DFT results

r2SCAN+rVV10 gives polar orthorhombic (Pca21) HfO₂ with Zn on 9.38% of the cation sites and compensating vacancies on 4.69% of the O sites (stress-free, one quasi-random Hf29Zn3O61 cell) a V per cation of 32.85 Å3 and an average anion off-centering along the polar direction, relative to the fluorite sites of 0.234 Å.

r2SCAN+rVV10 predicts that polar orthorhombic (Pca21) Hf₀.₅Zr₀.₅O₂ with Lu on 6.25% of the cation sites and compensating vacancies on 1.56% of the O sites (stress-free, one quasi-random Hf15Zr15Lu2O63 cell, uniform polarization reversal through the tetragonal structure) has a volume per cation at the transition state of 33.69 Å3 and a calculated band gap (at the transition state) of 4.19 eV.

r2SCAN+rVV10 predicts that HfO₂ in the tetragonal P42/nmc phase with 6.25% lanthanum and 6.25% niobium substitution on the cation sublattice (clamped to the polar phase's (001) plane at -2% biaxial strain, in its own lowest orientation, one quasi-random Hf28La2Nb2O64 cell) (remark: the tetragonal cell is distorted, and is tetragonal only on average) has a V per cation of 33.71 Å3 and an in-plane film stress, averaged over the two in-plane directions (tensile > 0) of -5.0 GPa.

r2SCAN+rVV10 predicts that Al-doped monoclinic HfO₂ (P21/c) with Al on 6.25% of cation sites and charge-compensating vacancies on 1.56% of O sites (clamped to the polar phase's (111) plane at -1% biaxial strain, in its own lowest orientation, one quasi-random Hf30Al2O63 cell) (remark: the monoclinic phase is strongly distorted) has a V per cation of 34.05 Å3 and an in-plane film stress, averaged over the two in-plane directions (tensile > 0) of 0.6 GPa.

r2SCAN+rVV10 predicts that polar Pca2₁ Hf₀.₅Zr₀.₅O₂ with cation-site Sc and anion-site F fractions of 6.25% and 3.12% respectively (stress-free, one quasi-random Hf15Zr15Sc2O62F2 cell, lowest unconstrained path found for polarization reversal in 32 formula units) has a volume per cation at the transition state of 33.22 Å3 and a calculated band gap (at the transition state) of 4.60 eV.

r2SCAN+rVV10 gives AlN (wurtzite), Ca content 8.33% and Hf content 8.33% of cation sites ((0001) film at -1% biaxial strain, one quasi-random Al40Ca4Hf4N48 cell) a V per cation of 22.13 Å3, an axial ratio of 1.603, a mean dimensionless internal parameter, u of 0.3830 and an in-plane film stress, averaged over the two in-plane directions (tensile > 0) of -3.9 GPa.

r2SCAN+rVV10 gives NaCl-type GaN with Sc substituting 33.3% of the cations (stress-free, one quasi-random Ga32Sc16N48 cell) a V per cation of 20.09 Å3.

r2SCAN+rVV10 predicts that Ba-doped monoclinic Hf₀.₅Zr₀.₅O₂ (P21/c) with Ba on 6.25% of cation sites and charge-compensating vacancies on 3.12% of O sites (clamped to the polar phase's (111) plane at -2% biaxial strain, in its own lowest orientation, one quasi-random Hf15Zr15Ba2O62 cell) has a V per cation of 34.84 Å3 and an in-plane film stress, averaged over the two in-plane directions (tensile > 0) of -2.8 GPa.